DFT results

Crystal & Space group & Case & Method & Remark & Result \\
\hline
clean (0001) facet of Ru & - & reaction RuO4 → RuO4* (between the inhibitors) at a full inhibitor layer of CF3COOH (bound by CF3COOH → C2O2F3* + ½ H2; 6.3 per nm²), less one molecule per cell,, at a gas pressure of 10 Pa, in a 1.57 nm² simulation cell & transition-state theory on r2SCAN+rVV10 & not checked against measurements; from a constrained structure, not a true saddle; the inhibitors move aside, over an unknown barrier; the top may be a constrained point on the way into the layer; with estimated vibrations & log10 A (s⁻¹), reaction from the adsorbed state, 250 °C 12.1; log10 of the surface reaction rate constant relative to the adsorbed state, k in s⁻¹, T = 250 °C 5.2 \\
clean C54 TiSi2(001) surface & - & surface Si atom (bonded to Si and 3 Ti, and to O and N of the adsorbate; 0.1 Å below the adsorbate-free surface's top heavy atom) beside reacted NO (split into N (on Si and Ti) and O (on Si and Ti)), 0.64 nm⁻² coverage & r2SCAN on r2SCAN+rVV10 geometries & the thin slab distorts; the surface is metastable, as it has a lower form; other products may be lower & ground-state q_Bader(Si) 1.15 e; Bader charge of Si with the core hole (hole charge included) 0.67 e \\
F on O's site in amorphous InGaZnO4 of low density (5.24 g/cm³) & - & at an O site originally bonded to Ga at 1.87 Å, In at 2.11 Å, In at 2.15 Å & r2SCAN & a learned potential made the glass; not checked against measurements; one site in one model & V_O filling energy per ½F2 (charge 0 vacant, +1 occupied, εF at the CBM, negative if energy is released) -4.23 eV; V_O filling energy per ½F2 (charge +2 vacant, +1 occupied, εF at the CBM, negative if energy is released) -4.39 eV \\
reaction CHCHCHC* + O* → CCHCHC* + OH* on the Mo(110) surface & - & - & r2SCAN+rVV10//rev-vdW-DF2 & the same calculation in rev-vdW-DF2 missed its lab check & transition-state energy relative to the separately adsorbed reactants 1.41 eV \\
SbF⁻ formation by electron attachment to gas-phase SbFCl with loss of a neutral chlorine atom & - & - & r2SCAN-D4//ωB97X-D3(BJ) & not checked against measurements & thermochemical threshold Eth(0 K) 2.16 eV \\
the reaction SiHI2* → SiI2* + H* on Si-terminated MnP-type RhSi(011) (axes b < a < c) & - & - & rev-vdW-DF2 & this method missed its lab check & reaction barrier measured from the adsorbed reactant 0.34 eV \\
amorphous ZrO2 network & - & one H2 molecule, at one cell's limiting aperture, a ring window of 4 Zr and 4 O atoms, centered 1.55 Å from the closest atom of the undeformed glass, nearest contact H–O 1.33 Å & PBE0-D3(BJ) on r2SCAN+rVV10 geometries & not checked against measurements; a learned potential made the glass; for the intact gas, which may also react with the glass & Ea for permeation (highest transition state on the easiest route through the glass vs. the free gas) 1.58 eV; diffusion barrier (highest point on the lowest-barrier path through the glass, relative to the lowest-energy site) 1.60 eV \\
elementary step CHC* → CH* + C* on Al3Ta(110) with Al termination & - & - & optB88-vdW//rev-vdW-DF2 & not checked against measurements & surface reaction energy ΔE, each adsorbate in its own cell 0.65 eV \\
alpha-quartz SiO2 & P3221 & Ir_Si center, charge +2, spin 1/2, about C2 symmetry, nucleus: Si with 4 O at 1.58 to 1.74 Å, 3.2 Å from the atom with the most spin, mean of 2 alike & HSE06 & the isotropic part lacks core polarization & ²⁹Si a_iso -2.94 MHz; anisotropic HF interaction constant b for ²⁹Si (defined by A∥ = a + 2b) -0.93 MHz \\
a regular O atom (as a self-trapping site) near the interface of amorphous HfO2 on amorphous In3GaZn2O8 & - & 6.2 Å into the amorphous HfO2 from interface 2, at a site bonded to 2 Hf & HSE06 & one site in one model; this method missed its lab check; includes rebonding & mass-weighted atomic displacement on charge capture or emission, ΔQ (+2/0) 9.7 amu^½ Å \\
4H-SiC & P63mc & O on C's site next to a vacancy of Si, in its lowest form at each charge & r2SCAN & not checked against measurements & algebraically smallest eigenvalue of Pij, the elastic dipole tensor, in the +1 charge state with EF at the valence-band edge (positive if the crystal expands) -5.0 eV; intermediate principal value of the elastic dipole tensor (positive = expansive) for charge state +1, Fermi level at the VBM -1.7 eV; elastic dipole tensor, max. principal value (q = +1, EF at VBM, > 0 for expansion) 8.5 eV \\
a free-standing (101) film of 6 cation layers cut from tetragonal (P42/nmc) Hf0.5Zr0.5O2 & - & indexed on a 3.6 × 3.6 × 5.2 Å cell, Hf and Zr in alternate planes, bare & r2SCAN+rVV10 & not checked against measurements & mean metal–ligand bond distance ⟨d⟩ in metal layer 1 numbered from the surface and averaged over the two faces 2.159 angstrom; mean metal–ligand bond distance ⟨d⟩ in metal layer 2 numbered from the surface and averaged over the two faces 2.155 angstrom; mean metal–ligand bond distance ⟨d⟩ in metal layer 3 numbered from the surface and averaged over the two faces 2.155 angstrom \\
Ni & Fm-3m & interstitial O (O_i) diffusion, FM & PBEsol on rescaled RPBE geometries & the same calculation in RPBE missed its lab check on diffusivities & Em (3D diffusion, without ZPE) 0.81 eV; migration energy Em for three-dimensional diffusion including RPBE ZPE 0.80 eV \\
the aqueous half-reaction [Ir(OH)4(H2O)2] + e⁻ ⇌ [Ir(OH)4(H2O)2]⁻ & - & - & LC-ωPBE-D3(BJ)/SMD//B3LYP-D4 with no outer waters and a literature proton hydration energy & the same calculation in ωB97M-V/SMD missed its lab check; the method's mean absolute error on like measurements is 0.44 V & standard electrode potential vs SHE -0.13 V \\
amorphous Ga-Zn mixed oxide with a molar Ga-to-Zn ratio of 5:1 & - & Zn atom (bonded to 4 O; 3.48 Å from the defect) at an O vacancy holding one H (charge -1; as H on metal; the missing O was bonded to 3 Ga; nearest metals Ga at 1.5 Å, Ga at 1.7 Å, Ga at 2.1 Å, Ga at 3.2 Å and Ga at 3.4 Å) & r2SCAN & not checked against measurements; a learned potential made the glass; metals trap two of the electrons, and in HSE06 such forms are almost never as stable as charge +1; without the cell's charged background, about 0.2 eV higher per unit of positive charge; with the core hole its sign may differ & Zn 1s binding energy shift without final-state effects, relative to the Zn average in the defect-free film 0.11 eV; change in the atom's initial-state Zn 1s binding energy on introducing the defect 0.01 eV \\
β-Si3N4(0001) surface terminated with 6.0 NH2 and 6.0 NH per nm² & - & band of the scissor of NH2 bonded to Hf and Si (3 modes per cell) at the reacting site before the step N-HfCl3* + NH3 → N-HfCl2(NH2)* + HCl (earlier: HfCl4 binds at N-H and loses Cl as HCl), 1.5 nm² surface cell & PBEsol & such values missed their lab check in r2SCAN+rVV10 & intensity-weighted average harmonic wavenumber 1494 cm^-1 \\